When a surface O atom (bonded to H and Si, and to Al of the adsorbate; donating an H bond to O; 0.1 Å below the adsorbate-free surface's top heavy atom) beside the adsorbed product of the step O-SiMe3* + AlMe3 → O-AlMe2* + SiMe4 (earlier: SiMe3(NMe2) binds at O-H and loses NMe2 as HNMe2) on low-cristobalite SiO2 (101) facet terminated by single silanols at 4.9/nm² (at a coverage of 0.61/nm²) is calculated with r2SCAN ΔSCF on r2SCAN+rVV10 geometries (remark: its lab check passed, but had no case like this; the product may have lower forms), the O 1s binding energy (referenced to the vacuum level of the adsorbate-free surface, calibrated to one measured line) is 539.77 eV, the O 1s binding energy shift relative to the substrate peak is 1.80 eV, the O 1s initial-state shift vs. the substrate line is 1.51 eV and the O 1s core-level shift from the substrate line (final-state part only) is 0.29 eV.

When the gas-phase dissociation IrFCl3⁺ → IrCl3 + F⁺ is calculated with ωB97M-V//ωB97X-D3(BJ) (remark: not checked against measurements), the ΔE of dissociation at 0 K is 10.45 eV.

When the first transition state in the aqueous cleavage of the Zr-O bond of Zr(OH)3-OZr(OH)3 (a cluster model of ZrO2) by HF2⁻ with NH4⁺ (3 further explicit waters, etchant at 1 mol/L, its parts already together, a path on which the metal first binds the new group; at this point: Zr-F forms) is calculated with B3LYP-D4/C-PCM, the Zr-O bond distance (bond to the leaving group) is 1.953 Å, the magnitude of the imaginary vibrational frequency is 109 cm^-1, the Zr···F distance for the bond being formed is 2.920 Å and the attack angle relative to the bond to the leaving group is 80 deg.

We ran r2SCAN+rVV10 on the reaction Hf(MeCp)2Me2 → Hf(MeCp)2Me* + Me* (Hf(MeCp)2Me2 = dimethylbis(methylcyclopentadienyl)hafnium) on amorphous Al2O3 surface with an OH density of 7.2 nm⁻² (2.22 nm² supercell) (remark: one patch of a glass that a learned potential made; the slab has a lower form) and found that its q_Bader of the reacting Al atom at the transition state is 2.58 e, its q_Bader of the reacting O atom at the transition state is -1.41 e, its q_Bader of the reacting Hf atom at the transition state is 2.21 e and its q_Bader of the reacting C atom at the transition state is -0.62 e.